Task: estimate the DFT (r2SCAN) result for intermetallic Sc$_{2}$Mg$_{4}$Ga$_{3}$ in Amm2, orthorhombic.
Answer: volumetric mass density 3.66 g/cm^3, formation energy with respect to competing phases 8 meV atom⁻¹, E$_{coh}$ 2.97 eV per atom and N(E$_{F}$) 0.40 per eV per atom

Q: What does r2SCAN+rVV10 give for Na$_{2}$(NH$_{3}$)H$_{2}$ in Cm, monoclinic?
A: The volumetric mass density is 1.14 g/cm^3, the formation energy with respect to competing phases is 60 meV atom⁻¹ and the E$_{coh}$ is 2.62 eV per atom.

Q: What does DFT (r2SCAN) give for the barium platinum boride BaPt$_{6}$B$_{4}$ in P6/mmm, hexagonal?
A: The volumetric mass density is 12.85 g/cm^3, the formation energy with respect to competing phases is 64 meV atom⁻¹, the E$_{coh}$ is 5.97 eV per atom and the N(E$_{F}$) is 0.22 per eV per atom.

Task: estimate the r2SCAN+U result for the cesium manganese fluoride CsMnF$_{4}$ in P4/mbm, tetragonal.
Answer: volumetric mass density 4.42 g/cm^3 and formation energy with respect to competing phases 1 meV atom⁻¹

Q: What does DFT (r2SCAN) give for intermetallic Rh$_{3}$Be$_{4}$ in R$\bar{3}$, rhombohedral?
A: The volumetric mass density is 8.00 g/cm^3, the E$_{coh}$ is 5.15 eV per atom and the N(E$_{F}$) is 0.306 per eV per atom.

Task: estimate the r2SCAN+U result for V$_{3}$O$_{5}$ (trivanadium pentoxide) in Cc, monoclinic.
Answer: volumetric mass density 4.69 g/cm^3 and formation energy with respect to competing phases -10 meV atom⁻¹
In the lab, V3O5 (P2/c) shows a density of 4.73 g/cm³.

Q: What does r2SCAN+U give for Mn$_{2}$SbO$_{6}$ in P4$_{2}$/mnm, tetragonal?
A: The volumetric mass density is 5.76 g/cm^3 and the N(E$_{F}$) is 0.101 per eV per atom.

Task: estimate the DFT (r2SCAN) result for Li$_{3}$AlF$_{6}$ (lithium aluminum hexafluoride) in R3, rhombohedral.
Answer: volumetric mass density 2.93 g/cm^3, formation energy with respect to competing phases -22 meV atom⁻¹ and E$_{coh}$ 4.83 eV per atom

Task: estimate the r2SCAN+rVV10 result for the potassium platinum telluride K$_{2}$PtTe$_{2}$ in Immm, orthorhombic.
Answer: volumetric mass density 5.52 g/cm^3 and E$_{coh}$ 3.53 eV per atom

Q: What does r2SCAN+U give for Cr2VSiO6 in P-1?
A: The volumetric mass density is 4.57 g/cm^3 and the formation energy with respect to competing phases is 89 meV atom⁻¹.

Task: estimate the r2SCAN+U result for V$_{2}$O$_{5}$ (vanadia) in I2$_{1}$3, cubic.
Answer: volumetric mass density 1.48 g/cm^3 and formation energy with respect to competing phases 67 meV atom⁻¹
As measured, V2O5 (α, Pmmn) has a density of 3.4 g/cm³.

Task: estimate the r2SCAN+U result for the iron indium oxide FeInO$_{3}$ in R3m, rhombohedral.
Answer: volumetric mass density 6.14 g/cm^3